First-principles data

Compound & Space group & System & Functional & Volume [Å³/atom] \\
\hline
W$_2$Ta$_3$C$_5$ & R$\bar{3}$m, #166 & +3% biaxial strain in the (0001) plane & PBEsol & 11 \\